reactant complex of the gas-phase oxidative addition RhCp + CH3CH2I → Rh(C2H5)CpI, triplet state / PBE0-D3(BJ)//ωB97X-D3(BJ) (remark: not checked against measurements) / enthalpy relative to the separated reactants at 298 K: -100.3 kJ/mol
reactant complex of the gas-phase ligand exchange Al(CH3CH(CH3)O)(CH3)2 + BH3 → AlH(CH3CH(CH3)O)(CH3) + BH2CH3, multiplicity = 1 / ωB97M-V//ωB97X-D3(BJ) (remark: not checked against measurements) / enthalpy relative to the separated reactants at 298 K: -152.1 kJ/mol
pre-reactive complex in the gas-phase reaction of CH3CH2OH with Si(OH)(OSiH3)3 to give H2O and Si(OSiH3)3(OCH2CH3), singlet; second reactant: a molecular model of a lone silanol; surface modeled: silica / ωB97M-V//ωB97X-D3(BJ) (remark: not checked against measurements) / enthalpy relative to the separated reactants at 298 K: -35.6 kJ/mol
ligand-exchange intermediate for TiF4(g) + BH3(g) → TiHF3(g) + BH2F(g), on the singlet surface, new bonds made with the old ones still present / PBE0-D3(BJ)//ωB97X-D3(BJ) (remark: not checked against measurements) / enthalpy relative to the separated reactants at 298 K: -47.5 kJ/mol
ligand-exchange intermediate for AlF3(g) + Al(C2H5)3(g) → Al(C2H5)F2(g) + Al(C2H5)2F(g), on the singlet surface, new bonds made with the old ones still present / ωB97M-V//ωB97X-D3(BJ) (remark: not checked against measurements) / enthalpy relative to the separated reactants at 298 K: -162.0 kJ/mol
reactant complex (RC) for the ligand-exchange reaction TiF4 + SiH3N(CH3)2 → Ti(N(CH3)2)F3 + SiH3F in the gas phase, multiplicity = 1 / PBE0-D3(BJ)//ωB97X-D3(BJ) (remark: not checked against measurements) / enthalpy relative to the separated reactants at 298 K: -60.1 kJ/mol
reactant complex of the gas-phase oxidative addition Ir(C2H4)Cp + CH3CH2I → Ir(C2H4)(C2H5)CpI, multiplicity = 1 / r²SCAN-D4//ωB97X-D3(BJ) (remark: not checked against measurements) / enthalpy relative to the separated reactants at 298 K: -103.2 kJ/mol
product complex of the gas-phase ligand exchange Ru(C2H5)Cp(CO)2 + AlH3 → RuHCp(CO)2 + AlH2(C2H5), multiplicity = 1 / PBE0-D3(BJ)//ωB97X-D3(BJ) (remark: not checked against measurements) / enthalpy relative to the separated reactants at 298 K: -122.8 kJ/mol
gas-phase complex formed between ScCl3 and CH3CH(CH3)OH before protolysis releases HCl and leaves Sc(CH3CH(CH3)O)Cl2, multiplicity = 1 / PBE0-D3(BJ)//ωB97X-D3(BJ) (remark: not checked against measurements) / enthalpy relative to the separated reactants at 298 K: -148.8 kJ/mol
the product complex of the gas-phase abstraction Pt(acac)2 + OH → Pt(CH3C(O)CHC(CH2)O)(acac) + H2O, doublet; acac: acetylacetonate / PBE0-D3(BJ)//ωB97X-D3(BJ) (remark: not checked against measurements) / enthalpy relative to the separated reactants at 298 K: -125.9 kJ/mol
reactant complex of the gas-phase reaction CoCp(CO) + Si(OH)(CH3)(OSiH3)2 → CoH(OSi(CH3)(OSiH3)2)Cp(CO), triplet; second reactant: a molecular model of a silanol beside a methyl; surface modeled: a low-k organosilicate / PBE0-D3(BJ)//ωB97X-D3(BJ) (remark: not checked against measurements) / enthalpy relative to the separated reactants at 298 K: -41.1 kJ/mol
post-reaction complex for the gas-phase ligand metathesis MoOCl3 + Al(CH3)3 → MoO(CH3)Cl2 + Al(CH3)2Cl, in the doublet electronic state / ωB97M-V//ωB97X-D3(BJ) (remark: not checked against measurements) / enthalpy relative to the separated reactants at 298 K: -186.4 kJ/mol
an intermediate of the gas-phase ligand exchange Rh(Me-amd)(CO)2 + BH3 → RhH(CO)2 + BH2N(C(CH3)(NCH3))(CH3), singlet, with both the old and the new bonds; Me-amd: N,N'-dimethylacetamidinate / PBE0-D3(BJ)//ωB97X-D3(BJ) (remark: not checked against measurements) / enthalpy relative to the separated reactants at 298 K: -239.9 kJ/mol
ScCl3···SiH4 precursor complex on the gas-phase silylation pathway to Sc(SiH3)Cl2 + HCl, multiplicity = 1 / r²SCAN-D4//ωB97X-D3(BJ) (remark: not checked against measurements) / enthalpy relative to the separated reactants at 298 K: -39.6 kJ/mol
post-reaction complex for the gas-phase ligand metathesis PtF6 + AlH3 → PtHF5 + AlH2F, triplet state / ωB97M-V//ωB97X-D3(BJ) (remark: not checked against measurements; strong spin-orbit coupling is left out) / enthalpy relative to the separated reactants at 298 K: -705.1 kJ/mol
pre-reactive complex for gas-phase ligand exchange between NbF5 and SiH2Cl2 to form NbHF4 and SiHCl2F, multiplicity = 1 / PW6B95-D3(BJ)//ωB97X-D3(BJ) (remark: not checked against measurements) / enthalpy relative to the separated reactants at 298 K: -23.9 kJ/mol
the reactant complex of the gas-phase insertion SiH(CH3)3 + SiH2 → CH3SiH2SiH(CH3)CH3, singlet / PW6B95-D3(BJ)//ωB97X-D3(BJ) (remark: not checked against measurements) / enthalpy relative to the separated reactants at 298 K: -77.7 kJ/mol
WF5···SiF(NH2)3 product complex formed from WF6 and Si(NH2)3 in the gas phase, doublet; second reactant: a molecular model of a K centre, which is a threefold Si with an unpaired electron; surface modeled: silicon nitride / ωB97M-V//ωB97X-D3(BJ) (remark: not checked against measurements; strong spin-orbit coupling is left out) / enthalpy relative to the separated reactants at 298 K: -353.4 kJ/mol
the reactant complex of the gas-phase reaction WCl5 + Si(O)(OSiH3)2 → W(OSiCl(OSiH3)2)Cl4, doublet; second reactant: a molecular model of a silanone, which is an Si=O; surface modeled: silica / ωB97M-V//ωB97X-D3(BJ) (remark: not checked against measurements; strong spin-orbit coupling is left out) / enthalpy relative to the separated reactants at 298 K: -57.9 kJ/mol
reactant complex of the gas-phase ligand exchange MoO2Cl2 + SiH3N(CH3)2 → MoO2(N(CH3)2)Cl + SiH3Cl, multiplicity = 1 / r²SCAN-D4//ωB97X-D3(BJ) (remark: not checked against measurements) / enthalpy relative to the separated reactants at 298 K: -55.9 kJ/mol
product complex of the gas-phase silylation Nb((CH3)3CN)(N(CH3)2)3 + SiH4 → Nb((CH3)3CN)(N(CH3)2)2(SiH3) + HN(CH3)2, multiplicity = 1 / r²SCAN-D4//ωB97X-D3(BJ) (remark: not checked against measurements) / enthalpy relative to the separated reactants at 298 K: 13.6 kJ/mol
gas-phase complex formed between MoF6 and HN(CH3)2 before protolysis releases HF and leaves Mo(N(CH3)2)F5, multiplicity = 1 / PBE0-D3(BJ)//ωB97X-D3(BJ) (remark: not checked against measurements) / enthalpy relative to the separated reactants at 298 K: -69.7 kJ/mol
post-reaction complex for the gas-phase ligand metathesis MoCl4 + AlI3 → MoCl3I + AlClI2, triplet state / PBE0-D3(BJ)//ωB97X-D3(BJ) (remark: not checked against measurements) / enthalpy relative to the separated reactants at 298 K: -96.7 kJ/mol
reactant complex of the gas-phase reaction HfCpCl3 + cyclo[OSiH2OSiH2] → Hf(OSiH2OSiH2(cyclo[CHCHCHCHCH]))Cl3, singlet; second reactant: a molecular model of a siloxane ring of two Si; surface modeled: silica / ωB97M-V//ωB97X-D3(BJ) (remark: not checked against measurements) / enthalpy relative to the separated reactants at 298 K: -75.9 kJ/mol
initial complex formed between ScBr3 and HCOOH in the gas phase before protolytic cleavage to Sc(HCOO)Br2 and HBr, multiplicity = 1 / ωB97M-V//ωB97X-D3(BJ) (remark: not checked against measurements) / enthalpy relative to the separated reactants at 298 K: -152.5 kJ/mol
the reactant complex of the gas-phase reaction Si(OCH3)3(CH2CH2CH3) + Si(OH)3(Si(OH)3) → Si(OCH3)2(Si(OH)3)(CH2CH2CH3) + Si(OH)3(OCH3), singlet; second reactant: a molecular model of an oxygen vacancy, which is an Si-Si bond; surface modeled: silica / r²SCAN-D4//ωB97X-D3(BJ) (remark: not checked against measurements) / enthalpy relative to the separated reactants at 298 K: -53.3 kJ/mol
intermediate of the gas-phase ligand exchange Ni(CH2CHCH2)Cp + AlH3 → NiHCp + AlH2(CH2CHCH2), on the singlet surface, new bonds made with the old ones still present / PBE0-D3(BJ)//ωB97X-D3(BJ) (remark: not checked against measurements) / enthalpy relative to the separated reactants at 298 K: -98.9 kJ/mol
gas-phase association complex of WCl5 and cyclo-(OSiH2OSiH2) preceding formation of W(OSiH2OSiH2Cl)Cl4, doublet; second reactant: a molecular model of a siloxane ring of two Si; surface modeled: silica / r²SCAN-D4//ωB97X-D3(BJ) (remark: not checked against measurements; strong spin-orbit coupling is left out) / enthalpy relative to the separated reactants at 298 K: -91.2 kJ/mol
ligand-exchange intermediate for MoO2F2(g) + BH3(g) → MoH(O)2F(g) + BH2F(g), singlet, whose only reacting bonds are the old Mo-F and the new Mo-H, off the path / PBE0-D3(BJ)//ωB97X-D3(BJ) (remark: not checked against measurements) / enthalpy relative to the separated reactants at 298 K: -90.6 kJ/mol
the reactant complex of the gas-phase ligand exchange Ga(CH3)3 + AlI3 → Ga(CH3)2I + Al(CH3)I2, singlet / r²SCAN-D4//ωB97X-D3(BJ) (remark: not checked against measurements) / enthalpy relative to the separated reactants at 298 K: -38.8 kJ/mol
the reactant complex of the gas-phase reaction Ru(tmm)(CO)2 + Si(NH2)(OSiH3)3 → RuH(NHSi(OSiH3)3)(tmm)(CO)2, singlet; second reactant: a molecular model of an amino group on oxide; surface modeled: silicon oxynitride; tmm: trimethylenemethane / r²SCAN-D4//ωB97X-D3(BJ) (remark: not checked against measurements) / enthalpy relative to the separated reactants at 298 K: -116.6 kJ/mol
product complex of the gas-phase protolysis Ni(CH2CHCH2)Cp + CH3OH → Ni(CH2CHCH2)(CH3O) + CpH, multiplicity = 1 / ωB97M-V//ωB97X-D3(BJ) (remark: not checked against measurements) / enthalpy relative to the separated reactants at 298 K: 59.3 kJ/mol